Simulation summary

| crystal | symmetry | system | observed | theory | remark | result |
|---|---|---|---|---|---|---|
| Al3CoNiRh | Immm | - | - | PET-OMat-S (machine-learned potential) | - | shear modulus (Hill average) 51.83 GPa; Young's modulus (Hill average) 141.1 GPa; Poisson's ratio (Hill average) 0.362; longitudinal speed of sound in a polycrystal 5.982 km/s; transverse speed of sound in a polycrystal 2.784 km/s; elastic Debye temperature 402.4 K |
| Ge2SiSn | P3m1 | neutral germanium vacancy defect (Vac(Ge)) (site 2 of 4), 32-atom cell | - | GGA-PBE | - | density of states within about 0.4 eV of the Fermi level 0.216 states/eV per atom |
| Al2MgO8Sc2Zn | Imm2 | - | - | LDA | - | mean distance from Mg to its 4 nearest neighbours 1.975 Å |
| GeO6SnZn2 | R3 | gallium atom occupying a germanium lattice site (Ga(Ge)), 1 in 4 | - | MACE-MPA-0 (machine-learned potential) | - | substitution energy 0.14 eV |
| Ta2Ti | P-3m1 | (0001) face, 14.1 Å film | - | GGA-PBEsol | - | surface energy 2.96 J/m2 |
| AsHg3ISSe3 | P6_3mc | two-dimensional crystal, 3 layers | - | r²SCAN+D3(BJ) | - | electron effective mass 0.26 m_e |
| Mo3N4Ta | P-3m1 | (10-10) face, 4.9 Å film | - | r²SCAN | - | work function 4.30 eV |
| HfNi2Sn2Ti | Pmn2_1 | indium atom occupying a tin lattice site (In(Sn)) (next to 4 Hf, 4 Ni and 2 Ti), 1 in 8 | - | LDA | doubtful: it includes the strain energy of another functional's geometry | substitution energy 1.21 eV |
| B3 AlSb | - | - | a = 6.1 Å (298 K) | GGA-PBEsol | - | lattice constant a 6.169 Å |
| MoN3W2 | R32 | neutral boron interstitial (B(i)), 24-atom cell, from the pure elements | - | GGA-PBE | - | formation energy 3.11 eV |
| Co | - | (111) surface slab, about 14 Å thick, with Ni for the outermost Co | - | LDA (VWN) | - | magnetic moment 1.36 μB/atom |
| MgTe3Zn2 | P3m1 | lanthanum atom occupying a magnesium lattice site (La(Mg)), 1 in 4 | - | HSE | - | computed widest gap near the Fermi level 1.803 eV; computed gap between filled and empty levels 0.000 eV |
| TiW2 | Fmmm | (001) face, 6.7 Å film | - | GGA-PBE | - | surface energy 3.10 J/m2 |
| GeSi3 | Cc | - | - | Tersoff (force field) | - | energy of mixing from Si and Ge in the Ia-3 structure 6.224 meV/atom |
| GaAlP2 | I-42d | Si substituting for Al, 1 in 8 | - | GGA-PBEsol | - | substitution energy 1.50 eV |
| trigonal BaSi2 | P-3m1 | (11-20) surface, 4.1 Å film | - | LDA | doubtful: it includes the strain energy of another functional's geometry | surface energy 0.82 J/m2 |
| IrZr2 | I4/mcm | - | - | r²SCAN | - | density of states within about 0.2 eV of the Fermi level 0.978 states/eV per atom |
| H6MgSr2 | P-3m1 | (10-10) face, 14.1 Å film | - | PBE0@PBE | - | computed smallest direct gap 3.126 eV |
| Sn2Ge3Se2Te3 | Cm | (010) surface, 6.3 Å film | - | GGA-PBEsol | - | ionization potential 4.50 eV |
| NbWS2Se2 | P3m1 | neutral W vacancy, 24-atom cell | - | PBE+D3(BJ) | - | mean outward shift of the defect site's first shell of neighbours 0.013 Å; largest shift of a host atom 0.139 Å |
| Ag3Mg | I4/mmm | (100) face, 4.1 Å film | - | GGA-PBEsol | - | work function 4.19 eV |
| Al7Ca2Cu | P4mm | - | - | vdW-DF-cx | - | density of states within about 0.4 eV of the Fermi level 0.267 states/eV per atom |
| FeMnTe2 | P-3m1 | (10-10) face, 10.6 Å film | - | GGA-PBEsol | - | surface energy 0.76 J/m2 |
| NaO2Sb | C2/c | (001) face, 4.4 Å film | - | vdW-DF-cx | - | ionization potential 4.80 eV |
| TiGeSi | C2/c | (010) surface, 4.2 Å film | - | LDA | - | work function 4.79 eV |
| AsFe2I | P4mm | two-dimensional crystal, 4 layers | - | PBE+D3(BJ) | - | computed band gap 0.00 eV |
| HNa | Fm-3m | (001) face, 12.0 Å film | - | rSCAN | - | computed smallest direct gap 4.408 eV |
| chalcostibite CuSbS2 | Pnma | (100) surface, 15.0 Å film | - | PET-MAD-S 1.6 (machine-learned potential) | - | surface energy 0.47 J/m2 |
| CuOSY | R3m | (11-20) face, 9.5 Å film | - | HSEsol | - | computed band gap 2.70 eV |
| Heusler Ga2IrLi | - | (110) face, 8.5 Å film | - | optB86b-vdW | - | density of states within about 0.2 eV of the Fermi level 0.403 states/eV per atom |
| MoN2V | P-3m1 | (10-10) face, 7.2 Å film | - | GGA-PBEsol | - | density of states within about 0.2 eV of the Fermi level 0.636 states/eV per atom |
| Mo2SeTe3 | Pmm2 | - | - | rev-vdW-DF2 | - | electron effective mass 0.57 m_e |